Relaxed structures from a DFT study of H on N's site at the threading mixed (a+c) dislocation in AlN (P63mc)

They can include metastable forms and reference structures, such as a clean host or a free molecule. Learned potentials proposed many of the starting structures, and made any amorphous part.

The defect in the dipole's cell (Al336HN335, charge -1, net moment 1 μB), relaxed in r2SCAN:
672
Lattice="18.421 -18.8895 1.8583 18.7425 18.8895 -2.6399 0 0 9.9566" pbc="T T T"
N 22.887 11.659 -1.541
N 16.701 11.753 -1.467
Al 27.487 7.226 -1.413
N 19.823 11.705 -1.418
Al 25.933 9.852 -1.268
N 21.558 14.38 -1.268
N 15.361 14.505 -1.286
Al 13.486 9.957 -1.172
N 18.481 14.432 -1.227
Al 26.077 4.569 -1.051
Al 24.435 7.204 -1.081
Al 15.106 7.212 -1.006
Al 22.87 9.873 -0.998
Al 24.455 12.521 -1.015
Al 18.256 7.221 -0.886
Al 21.366 7.204 -0.911
Al 16.646 9.929 -0.942
Al 19.78 9.901 -0.888
Al 15.13 12.655 -0.919
N 20.403 17.104 -0.949
N 17.328 17.178 -0.91
Al 27.909 2.003 -0.787
Al 16.835 4.521 -0.801
Al 19.96 4.521 -0.772
Al 23.042 4.517 -0.845
Al 18.292 12.61 -0.782
Al 21.4 12.573 -0.814
Al 31.411 1.227 -0.651
Al 24.859 1.841 -0.684
Al 34.539 1.046 -0.572
Al 18.685 1.822 -0.581
Al 21.775 1.818 -0.607
Al 20.077 15.291 -0.554
Al 29.597 -0.538 -0.503
Al 16.996 15.356 -0.543
Al 26.67 -0.818 -0.403
N 31.839 4.661 -0.332
Al 18.926 18.025 -0.234
Al 9.444 0.452 -0.065
Al 33.392 3.717 -0.088
Al 28.658 -3.477 0.012
N 7.096 4.41 -0.011
Al 6.557 0.779 0.065
Al 3.505 0.872 0.081
Al 13.177 -3.681 0.238
N 28.985 4.622 0.322
N 8.831 7.09 0.294
Al 30.344 -6.103 0.445
Al 5.43 3.538 0.397
N 10.397 9.898 0.428
N 10.375 4.266 0.478
N 27.434 7.246 0.466
N 8.713 -4.668 0.636
Al 8.621 3.432 0.605
N 11.963 7.113 0.642
N 25.892 9.881 0.616
Al 11.761 -6.373 0.711
Al 7.191 6.204 0.699
N 13.513 9.948 0.747
N 7.165 -7.276 0.795
Al 30.551 3.838 0.751
N 26.055 4.552 0.831
N 24.413 7.209 0.806
Al 29.014 6.383 0.877
N 15.123 7.198 0.907
N 22.846 9.89 0.895
N 24.405 12.561 0.873
Al 10.25 -9.023 0.978
Al 10.268 -3.879 1.002
N 13.678 4.412 0.96
N 23.046 4.506 1.048
Al 10.361 6.123 1.035
N 18.266 7.215 1.018
N 21.363 7.204 0.985
Al 27.467 8.999 1.04
N 16.658 9.933 0.966
N 19.773 9.91 1.012
N 15.147 12.671 0.982
N 32.727 -1.486 1.078
N 27.935 1.93 1.099
N 16.855 4.5 1.107
N 19.975 4.509 1.129
N 18.276 12.628 1.122
N 21.366 12.6 1.083
Al 8.738 -6.418 1.205
N 5.818 -4.576 1.173
Al 32.377 -3.312 1.18
N 24.875 1.816 1.218
Al 11.931 8.973 1.177
N 34.52 1.073 1.334
N 31.412 1.404 1.251
N 12.503 1.612 1.331
N 15.608 1.765 1.313
N 18.704 1.804 1.321
N 21.793 1.801 1.294
Al 25.984 6.337 1.307
Al 13.499 11.793 1.331
N 20.015 15.324 1.347
N 16.914 15.373 1.348
N 29.598 -0.584 1.364
Al 27.626 3.721 1.38
Al 13.554 6.262 1.411
Al 24.405 8.981 1.373
N 7.796 -1.97 1.506
N 20.525 -0.907 1.527
N 23.609 -0.904 1.507
N 26.682 -0.853 1.494
Al 12.161 3.441 1.54
Al 22.928 6.303 1.544
Al 15.066 9.031 1.452
Al 22.903 11.652 1.547
N 4.731 -1.836 1.618
N 11.323 -1.33 1.638
N 14.354 -0.993 1.637
N 17.44 -0.916 1.568
Al 24.622 3.624 1.637
Al 16.711 6.32 1.595
Al 19.837 6.315 1.634
Al 18.213 9.02 1.585
Al 21.326 8.992 1.557
Al 16.676 11.734 1.609
N 22.325 -14.387 1.721
N 19.211 -14.329 1.743
Al 7.379 -3.751 1.734
N 22.337 -3.62 1.723
Al 34.33 -0.738 1.736
Al 15.323 3.586 1.715
Al 21.553 3.611 1.75
Al 19.818 11.692 1.66
Al 15.249 14.461 1.722
N 18.868 18.061 1.661
N 19.239 -3.612 1.751
N 25.467 -3.6 1.772
N 9.416 0.482 1.797
Al 18.453 3.617 1.774
N 33.373 3.81 1.785
Al 21.538 14.358 1.817
N 16.148 -14.265 1.9
N 20.928 -11.684 1.877
N 24.074 -11.741 1.929
N 22.541 -9.022 1.929
N 20.931 -6.317 1.871
N 24.053 -6.326 1.898
N 16.171 -3.631 1.865
N 28.677 -3.512 1.93
Al 31.337 -0.472 1.868
Al 23.38 0.914 1.931
Al 26.48 0.98 1.876
Al 29.545 1.318 1.909
Al 18.438 14.398 1.855
Al 18.859 -17.962 1.98
N 17.828 -11.641 1.978
N 19.422 -8.99 1.96
N 25.684 -9.038 2.04
N 17.836 -6.305 1.961
Al 4.392 -3.644 1.992
N 6.564 0.817 1.955
Al 14.13 0.837 2.011
N 3.52 0.899 1.979
Al 17.201 0.901 1.989
Al 20.287 0.907 1.971
N 16.335 -8.976 2.133
N 27.2 -6.279 2.054
N 13.15 -3.756 2.104
Al 33.013 2.033 2.089
Al 20.37 17.078 2.128
Al 20.732 -15.289 2.23
N 14.759 -11.607 2.248
N 14.773 -6.338 2.187
Al 19.021 -1.8 2.206
Al 22.107 -1.801 2.175
Al 25.204 -1.77 2.178
Al 28.313 -1.663 2.181
Al 11.175 0.523 2.182
Al 17.302 17.132 2.176
Al 17.664 -15.236 2.319
Al 15.95 -1.821 2.284
Al 9.491 -1.492 2.341
Al 6.347 -1.019 2.29
N 5.452 3.571 2.304
Al 22.468 -12.616 2.429
N 13.259 -8.97 2.449
N 30.394 -6.151 2.375
Al 20.811 -4.506 2.371
Al 23.928 -4.501 2.382
Al 12.902 -1.967 2.399
Al 3.251 -0.921 2.355
Al 19.368 -12.574 2.46
Al 20.975 -9.901 2.512
Al 24.096 -9.933 2.548
Al 19.398 -7.198 2.523
Al 22.498 -7.213 2.486
Al 17.738 -4.504 2.453
Al 27.105 -4.428 2.495
N 8.637 3.436 2.497
N 30.417 3.75 2.524
Al 16.307 -12.532 2.649
Al 17.892 -9.877 2.622
Al 25.635 -7.203 2.576
N 11.709 -6.339 2.589
N 7.215 6.218 2.608
N 11.715 -11.596 2.661
Al 27.237 -9.954 2.732
Al 16.339 -7.201 2.694
Al 14.717 -4.55 2.656
Al 8.195 1.593 2.657
Al 5.115 1.743 2.669
Al 2.036 1.809 2.683
Al 28.789 -7.129 2.8
N 10.141 -3.658 2.772
Al 31.955 4.649 2.825
N 28.946 6.375 2.755
Al 14.83 -9.856 2.88
N 10.198 -8.994 2.858
N 27.416 8.985 2.924
Al 13.279 -12.497 3.022
Al 13.29 -7.208 3.012
Al 30.364 -4.318 2.97
N 32.156 -3.439 3.008
N 10.415 6.12 2.958
N 8.682 -6.361 3.084
Al 11.701 -4.553 3.105
Al 7.096 4.372 3.051
N 11.966 8.955 3.094
N 27.516 3.651 3.244
N 25.926 6.309 3.195
N 13.53 11.791 3.25
Al 11.781 -9.859 3.266
N 13.583 6.243 3.322
N 24.364 8.968 3.262
N 12.142 3.45 3.432
Al 29.066 4.629 3.441
N 22.884 6.282 3.439
Al 8.799 7.079 3.355
N 15.087 9.025 3.363
N 22.884 11.66 3.437
Al 10.257 -7.25 3.452
N 24.548 3.587 3.529
N 16.707 6.306 3.5
N 19.81 6.3 3.535
N 18.21 9.021 3.489
N 21.305 8.988 3.454
Al 10.359 9.892 3.491
N 16.687 11.756 3.523
N 7.278 -3.664 3.6
N 34.249 -0.746 3.609
N 15.301 3.564 3.622
N 21.5 3.581 3.649
Al 10.416 4.294 3.562
Al 27.483 7.236 3.572
N 19.818 11.706 3.561
N 15.269 14.512 3.63
N 31.334 -0.493 3.726
N 18.417 3.592 3.678
Al 11.944 7.126 3.703
Al 25.931 9.855 3.71
N 21.549 14.381 3.711
Al 8.831 -4.627 3.753
N 23.321 0.876 3.833
N 26.411 0.936 3.777
N 29.465 1.22 3.762
Al 13.486 9.953 3.81
N 18.453 14.429 3.756
N 18.866 -17.935 3.882
Al 7.214 -7.261 3.891
N 4.321 -3.598 3.884
N 14.102 0.802 3.906
N 17.163 0.868 3.889
N 20.239 0.874 3.872
Al 26.072 4.569 3.932
Al 24.433 7.205 3.898
N 33.019 2.072 3.965
Al 13.655 4.456 4.021
Al 15.106 7.212 3.972
Al 16.64 9.932 4.037
Al 22.869 9.873 3.981
Al 24.453 12.522 3.964
Al 15.111 12.684 4.05
N 20.394 17.103 4.028
N 20.748 -15.264 4.133
N 18.976 -1.833 4.105
N 22.061 -1.835 4.076
N 25.156 -1.812 4.078
N 28.254 -1.728 4.076
Al 32.647 -1.634 4.103
N 11.155 0.553 4.057
Al 23.039 4.518 4.134
Al 18.254 7.222 4.092
Al 21.365 7.204 4.068
Al 19.777 9.902 4.09
N 17.318 17.156 4.07
N 17.668 -15.206 4.213
N 15.907 -1.859 4.179
N 9.431 -1.384 4.243
N 6.287 -0.964 4.192
Al 27.892 2.002 4.214
Al 16.834 4.521 4.177
Al 19.959 4.522 4.207
Al 18.285 12.61 4.197
Al 21.396 12.573 4.164
N 22.479 -12.596 4.331
Al 5.829 -4.599 4.271
N 17.693 -4.53 4.346
N 20.773 -4.529 4.27
N 23.892 -4.528 4.286
N 12.882 -2.02 4.277
N 3.193 -0.876 4.254
Al 24.847 1.842 4.302
N 19.367 -12.554 4.356
N 20.968 -9.894 4.411
N 19.371 -7.206 4.419
N 22.482 -7.224 4.389
N 27.05 -4.474 4.405
Al 34.483 1.015 4.392
Al 12.504 1.679 4.401
Al 15.592 1.797 4.388
Al 18.683 1.822 4.397
Al 21.771 1.819 4.372
Al 16.921 15.343 4.396
Al 20.059 15.291 4.42
N 16.295 -12.5 4.535
N 17.872 -9.866 4.514
N 24.101 -9.933 4.455
N 25.63 -7.226 4.487
N 14.654 -4.582 4.539
Al 29.587 -0.528 4.486
Al 31.329 1.368 4.458
N 8.144 1.655 4.547
Al 17.384 -17.01 4.62
N 27.256 -9.975 4.647
N 16.297 -7.208 4.582
Al 7.742 -2.045 4.606
Al 17.425 -0.891 4.645
Al 20.506 -0.889 4.604
Al 23.589 -0.883 4.585
Al 26.665 -0.821 4.572
N 1.992 1.849 4.58
N 5.074 1.789 4.567
N 28.791 -7.183 4.716
Al 4.698 -1.868 4.696
Al 11.293 -1.211 4.734
Al 14.341 -0.95 4.713
N 31.908 4.765 4.673
Al 18.91 18.019 4.739
Al 19.243 -14.362 4.828
Al 22.342 -14.416 4.796
N 14.797 -9.845 4.764
N 30.22 -4.383 4.809
Al 19.227 -3.594 4.83
Al 22.314 -3.601 4.797
Al 25.428 -3.576 4.84
N 13.245 -12.471 4.897
N 13.234 -7.228 4.895
Al 20.924 -6.304 4.948
Al 9.442 0.451 4.914
Al 33.387 3.727 4.905
Al 16.199 -14.298 4.996
Al 24.067 -11.752 4.998
Al 20.94 -11.697 4.956
Al 19.434 -8.987 5.041
Al 22.535 -9.019 5.004
Al 17.844 -6.291 5.045
Al 24.034 -6.311 4.971
N 11.616 -4.629 4.973
Al 16.171 -3.604 4.95
Al 28.576 -3.492 5.018
Al 6.555 0.778 5.043
N 7.094 4.408 4.967
Al 17.863 -11.653 5.067
N 11.734 -9.867 5.146
Al 25.662 -9.037 5.107
Al 27.166 -6.263 5.116
Al 3.499 0.871 5.059
Al 16.364 -8.971 5.221
Al 13.177 -3.68 5.216
Al 14.814 -11.615 5.339
N 10.198 -7.274 5.331
Al 14.795 -6.317 5.28
N 28.952 4.691 5.29
N 8.827 7.082 5.272
Al 5.428 3.537 5.375
N 10.38 9.877 5.407
Al 13.304 -8.98 5.543
Al 30.295 -6.175 5.45
N 10.375 4.265 5.457
N 27.428 7.266 5.452
N 8.711 -4.667 5.614
Al 8.621 3.431 5.583
Al 30.529 3.813 5.563
N 11.964 7.112 5.621
N 25.888 9.888 5.595
Al 11.761 -6.372 5.688
Al 7.188 6.2 5.678
N 13.517 9.954 5.727
Al 11.777 -11.621 5.761
N 7.164 -7.275 5.772
N 26.053 4.555 5.812
N 24.41 7.211 5.784
N 13.678 4.413 5.939
Al 29.014 6.412 5.864
N 15.123 7.201 5.886
N 16.65 9.946 5.945
N 22.844 9.891 5.873
N 24.404 12.564 5.851
Al 10.248 -9.02 5.954
Al 10.266 -3.879 5.978
N 32.652 -1.722 6.023
N 23.046 4.507 6.027
Al 10.361 6.122 6.014
N 18.264 7.219 5.996
N 21.362 7.204 5.964
Al 27.464 9.013 6.021
N 19.771 9.912 5.99
N 15.133 12.751 5.98
Al 32.033 -3.545 6.08
N 27.962 1.947 6.096
N 16.854 4.501 6.086
N 19.974 4.51 6.108
N 18.278 12.633 6.102
N 21.366 12.6 6.061
Al 8.737 -6.417 6.183
N 5.814 -4.575 6.152
N 24.877 1.818 6.2
Al 11.929 8.975 6.153
N 34.546 1.026 6.281
N 12.503 1.612 6.309
N 15.608 1.766 6.292
N 18.704 1.804 6.3
N 21.793 1.802 6.273
Al 25.983 6.341 6.283
Al 13.478 11.809 6.306
N 20.029 15.329 6.321
N 16.95 15.39 6.312
N 29.564 -0.567 6.355
N 31.551 1.18 6.367
Al 27.644 3.743 6.354
Al 13.554 6.262 6.39
Al 15.064 9.035 6.433
Al 24.403 8.983 6.351
N 17.34 -16.98 6.509
N 7.795 -1.97 6.484
N 17.439 -0.915 6.546
N 20.522 -0.906 6.506
N 23.601 -0.904 6.485
N 26.66 -0.849 6.465
Al 12.161 3.442 6.518
Al 22.928 6.304 6.522
Al 21.325 8.992 6.535
Al 22.903 11.653 6.525
N 4.728 -1.836 6.596
N 11.323 -1.328 6.616
N 14.354 -0.992 6.615
Al 34.26 -0.802 6.637
Al 24.624 3.626 6.616
Al 16.71 6.322 6.573
Al 19.835 6.316 6.612
Al 18.21 9.025 6.562
Al 16.673 11.75 6.583
Al 19.818 11.692 6.639
N 18.892 18.069 6.638
N 22.323 -14.389 6.699
N 19.208 -14.333 6.722
Al 7.377 -3.75 6.713
N 19.237 -3.611 6.73
N 22.327 -3.62 6.701
N 25.439 -3.602 6.749
Al 15.323 3.587 6.694
Al 21.553 3.611 6.728
N 20.928 -6.317 6.849
N 16.171 -3.629 6.843
Al 31.315 -0.623 6.821
N 9.415 0.483 6.776
Al 26.504 0.988 6.84
Al 18.452 3.617 6.752
N 33.384 3.758 6.776
Al 18.462 14.404 6.822
Al 21.545 14.358 6.793
Al 15.364 14.515 6.785
N 16.152 -14.261 6.88
N 20.927 -11.686 6.856
N 24.072 -11.744 6.908
N 19.423 -8.989 6.938
N 22.538 -9.024 6.908
N 17.837 -6.302 6.939
N 24.045 -6.328 6.877
N 28.563 -3.502 6.91
N 6.564 0.817 6.932
Al 20.287 0.908 6.949
Al 23.383 0.914 6.909
Al 29.693 1.475 6.906
Al 18.843 -17.967 6.958
N 17.831 -11.639 6.958
N 25.678 -9.044 7.018
N 27.181 -6.288 7.029
Al 4.386 -3.644 6.97
Al 14.13 0.838 6.989
N 3.521 0.898 6.957
Al 17.201 0.901 6.968
N 16.34 -8.967 7.111
N 13.15 -3.754 7.082
Al 28.286 -1.647 7.149
Al 33.076 1.961 7.055
Al 20.384 17.079 7.105
Al 17.331 17.155 7.138
Al 20.729 -15.292 7.209
N 14.77 -11.578 7.224
N 14.774 -6.334 7.165
Al 19.019 -1.799 7.184
Al 22.102 -1.801 7.153
Al 25.194 -1.769 7.154
Al 11.175 0.523 7.16
Al 17.656 -15.245 7.297
Al 20.806 -4.506 7.35
Al 15.949 -1.82 7.262
Al 9.491 -1.493 7.319
Al 6.346 -1.018 7.268
Al 3.246 -0.921 7.331
N 5.452 3.572 7.282
Al 19.365 -12.577 7.439
Al 22.466 -12.618 7.408
N 13.261 -8.959 7.428
N 30.322 -6.246 7.359
Al 17.737 -4.502 7.431
Al 23.913 -4.503 7.362
Al 12.902 -1.965 7.377
N 30.384 3.651 7.395
Al 20.974 -9.903 7.491
Al 24.092 -9.937 7.527
Al 19.397 -7.198 7.502
Al 22.494 -7.215 7.464
Al 27.057 -4.437 7.484
N 8.636 3.436 7.474
Al 16.304 -12.528 7.624
N 11.715 -11.571 7.641
Al 17.892 -9.875 7.6
Al 25.624 -7.21 7.553
N 11.709 -6.334 7.567
Al 14.717 -4.547 7.634
Al 8.195 1.593 7.635
Al 5.115 1.743 7.647
N 7.216 6.22 7.587
Al 27.228 -9.966 7.713
Al 16.34 -7.196 7.673
Al 30.273 -4.345 7.744
N 10.141 -3.654 7.749
Al 2.038 1.807 7.659
Al 31.915 4.569 7.739
N 28.957 6.351 7.747
N 10.195 -8.983 7.835
Al 28.752 -7.166 7.8
Al 14.836 -9.84 7.86
N 10.415 6.122 7.936
N 27.419 8.981 7.905
Al 13.289 -12.448 8.02
Al 13.291 -7.2 7.99
Al 7.097 4.373 8.03
N 8.681 -6.357 8.062
Al 11.701 -4.548 8.083
N 11.968 8.958 8.07
Al 11.779 -9.841 8.243
N 27.526 3.656 8.228
N 25.926 6.308 8.17
N 24.365 8.967 8.241
N 13.544 11.797 8.223
N 13.583 6.245 8.3
Al 8.801 7.082 8.335
N 15.089 9.026 8.343
Al 10.256 -7.243 8.431
N 12.142 3.45 8.41
Al 29.106 4.589 8.408
N 22.885 6.281 8.417
N 21.306 8.987 8.432
N 34.325 -0.669 8.541
N 24.553 3.586 8.508
Al 10.417 4.296 8.54
N 16.708 6.306 8.479
N 19.812 6.299 8.513
N 18.213 9.019 8.466
Al 10.368 9.904 8.473
N 7.279 -3.662 8.579
H 32.738 -3.007 8.642
N 15.301 3.565 8.6
N 21.503 3.58 8.628
Al 8.832 -4.624 8.731
N 31.32 -0.611 8.7
N 26.435 0.935 8.746
N 18.418 3.592 8.656
Al 11.945 7.129 8.68
N 23.329 0.875 8.811
N 29.563 1.294 8.8
N 18.874 -17.943 8.857
Al 7.212 -7.257 8.87
N 4.325 -3.597 8.862
N 14.103 0.802 8.885
N 17.164 0.867 8.867
N 20.242 0.874 8.85
N 33.048 2.044 8.943
N 11.156 0.553 9.035
Al 13.655 4.457 8.999
N 20.748 -15.265 9.111
N 18.977 -1.833 9.083
N 22.064 -1.834 9.055
N 25.163 -1.809 9.059
N 28.258 -1.706 9.052
N 17.669 -15.219 9.19
Al 5.831 -4.598 9.249
N 20.777 -4.529 9.25
N 15.907 -1.86 9.158
N 9.432 -1.383 9.222
Al 32.803 -1.418 9.2
N 6.291 -0.963 9.17
N 3.201 -0.874 9.231
N 19.365 -12.557 9.335
N 22.479 -12.596 9.31
N 17.693 -4.531 9.325
N 23.904 -4.526 9.269
N 12.882 -2.021 9.256
N 20.968 -9.895 9.39
N 24.103 -9.931 9.434
N 19.371 -7.207 9.398
N 22.485 -7.223 9.368
N 27.084 -4.463 9.4
Al 12.504 1.679 9.379
Al 15.593 1.796 9.366
N 16.29 -12.512 9.512
N 17.87 -9.87 9.492
N 25.637 -7.221 9.466
N 14.654 -4.583 9.518
N 8.146 1.657 9.526
N 5.078 1.791 9.546
Al 17.386 -17.032 9.581
N 27.26 -9.969 9.629
N 16.295 -7.213 9.562
Al 7.744 -2.044 9.584
Al 17.426 -0.892 9.624
Al 20.508 -0.889 9.583
Al 23.593 -0.883 9.564
N 2.002 1.852 9.559
N 14.792 -9.86 9.747
N 28.805 -7.161 9.719
N 30.353 -4.312 9.682
Al 4.703 -1.867 9.674
Al 11.293 -1.211 9.712
Al 14.342 -0.95 9.691
Al 19.24 -14.367 9.803
Al 22.342 -14.416 9.774
Al 19.228 -3.595 9.809
Al 22.32 -3.601 9.777
Al 25.447 -3.572 9.823
N 13.238 -12.508 9.898
Al 20.939 -11.698 9.934
N 13.233 -7.231 9.875
Al 20.925 -6.304 9.927
Al 24.038 -6.31 9.95
Al 16.172 -3.605 9.929
Al 16.196 -14.313 9.968
Al 24.068 -11.751 9.977
Al 17.858 -11.659 10.042
Al 19.432 -8.989 10.019
Al 22.535 -9.018 9.983
Al 17.843 -6.294 10.024
N 11.616 -4.63 9.951
N 11.733 -9.874 10.125
Al 25.665 -9.033 10.087
Al 27.175 -6.255 10.103
Al 16.361 -8.978 10.201
Al 14.808 -11.637 10.322
N 10.199 -7.277 10.31
Al 14.794 -6.319 10.26
Al 13.303 -8.985 10.522
Al 11.779 -11.63 10.741
N 17.364 -16.965 11.484
